Calculated properties

| crystal | space group | method | result |
|---|---|---|---|
| Hf4FeP | No. 124 | r2SCAN | unsigned on-site spin magnetic moment (Fe, w/ SOC) 1.98 μ_B; net μ_spin (SOC) 0.97 μB per formula unit |
| cubic perovskite barium plutonate | - | r2SCAN | unsigned on-site spin magnetic moment (Pu, w/ SOC) 3.42 μ_B |